Computed values

When AgCd2GaO4 (I-42m) is calculated with r2SCAN meta-GGA, the formation energy is -1.3 eV/atom.
When Sc4 Si1 Te3 (P2/c) is calculated with r2SCAN meta-GGA, the formation energy is -1.2 eV/atom.
When Sb1 Te3 (P4/mmm) is calculated with r2SCAN+rVV10, the formation energy is 0.0 eV/atom.
When Ca4Au3Bi (Pmm2) is calculated with r2SCAN+rVV10, the formation energy is -0.8 eV/atom.
When O9 Sc4 V2 (P-3c1) is calculated with r2SCAN meta-GGA, the formation energy is -3.4 eV/atom.
We ran r2SCAN+U on Sr4Mg4HgCo3(PO4)8 (P1) and found that its formation energy is -2.7 eV/atom.
When Cd2 Ga1 Li1 S4 (Pmn21) is calculated with r2SCAN meta-GGA, the formation energy is -1.0 eV/atom.
When Mg2GeSe4 (I-42m) is calculated with r2SCAN+rVV10, the formation energy is -0.9 eV/atom.
We ran r2SCAN meta-GGA on Tb2Cu3Ga5 (P-4m2) and found that its formation energy is -0.5 eV/atom.
We ran r2SCAN meta-GGA on Ge1 Mn1 Pr1 (P4/nmm) and found that its formation energy is -0.7 eV/atom.
When As1 Bi1 Se3 (R3m) is calculated with rev-vdW-DF2, the formation energy is -0.2 eV/atom.
We ran r2SCAN meta-GGA on SmBi3O6 (R3) and found that its formation energy is -1.8 eV/atom.
We ran r2SCAN meta-GGA on Y2Co3Al9 (Cmcm) and found that its formation energy is -0.5 eV/atom.
When Ruddlesden–Popper Ba3Sn2O7 is calculated with r2SCAN+rVV10, the formation energy is -2.6 eV/atom.
When CdZn15Nb8N24 (P1) is calculated with r2SCANh, the formation energy is -0.6 eV/atom.
When Mn1 Pt6 Zr1 (P4/mmm) is calculated with r2SCAN meta-GGA, the formation energy is -0.8 eV/atom.
When In1 Na1 Sb1 (C2/m) is calculated with r2SCAN meta-GGA, the formation energy is -0.4 eV/atom.
When C26 Mo27 (P-6m2) (ISPIN = 1) is calculated with r2SCAN meta-GGA, the formation energy is -0.1 eV/atom.
We ran HSE06 hybrid DFT on Mg2 N3 Nb1 (C2/c) and found that its formation energy is -1.1 eV/atom.
We ran r2SCAN meta-GGA on RbGe3As3 (Pnma) and found that its formation energy is -0.3 eV/atom.
We ran HSEsol on Cl48 K7 Mg1 Rb16 Rh8 (Cm) and found that its formation energy is -1.7 eV/atom.
We ran r2SCAN meta-GGA on Ti5Ru6Al (Immm) and found that its formation energy is -0.9 eV/atom.
When Be4 Mo1 Ta1 (P-3m1) is calculated with r2SCAN meta-GGA, the formation energy is -0.3 eV/atom.
When B1 Ti1 V2 (Cmcm) (ISPIN = 1) is calculated with r2SCAN meta-GGA, the formation energy is -0.4 eV/atom.